{"formula": "LiCuIn2Te4", "sg": "I-4", "xc": "DFT-HSE06", "formation energy [eV/atom]": -0.59}
{"formula": "cubic PbZrO₃", "sg": "Pm3̄m", "xc": "r2SCANh", "calculated least direct gap [eV]": 3.52, "density [g/cm³]": 8.05, "energy above competing phases [meV/atom]": 100, "measured": "density = 7.9826 g/cm³ (cubic perovskite, 520 K, X-ray density from lattice constant)"}
{"formula": "VNi₇Si₁₆(100) slab", "sg": "Fm3̄m", "xc": "DFT-r2SCAN", "work function [eV]": 4.76}
{"formula": "DyAgO2", "sg": "R-3m", "case": "neutral O vacancy, O-rich", "xc": "DFT-r2SCAN", "formation energy [eV]": 4.68}
{"formula": "Zr₃Cd₄", "sg": "I4/mmm", "xc": "r2SCAN+rVV10", "density [g/cm³]": 8.09, "energy above competing phases [meV/atom]": 6, "cohesive energy [eV/atom]": 3.47, "states at Fermi level [per eV per atom]": 0.62}
{"formula": "Ag₂MnGeTe₄(001) slab", "sg": "I4̄2m", "xc": "DFT-r2SCAN", "adsorption energy of H by r2SCAN [eV]": 0.55, "adsorption energy of N by r2SCAN [eV]": 2.62, "adsorption energy of H less that of N by r2SCAN [eV]": -2.07}
{"formula": "Cu₈Al₃", "sg": "C2/m", "xc": "r2SCAN+rVV10", "formation energy [eV/atom]": -0.20}
{"formula": "Bi₂O₂S", "sg": "Pnnm", "case": "Coᵢ defect", "xc": "the study of a defect (r2SCAN, against HSE06's band edges)", "defect's formation energy in mid-gap, under the growth that favours it [eV]": 0.92, "interstitial's formation energy in mid-gap, from its element [eV]": 0.69}